Simulation summary

| formula | space group | system | functional | remark | result |
|---|---|---|---|---|---|
| Pb3CdSeTe3 | Amm2 | (010) surface, 13.2 Å film | HSE06 | doubtful: the cell's symmetry or starting geometry may have kept it from a lower structure | calculated E_g 0.58 eV |
| antiferrodistortive STO | - | substitutional Mg impurity at the Sr site, 1 out of 8 | r2SCAN | - | ΔE_sub 3.09 eV |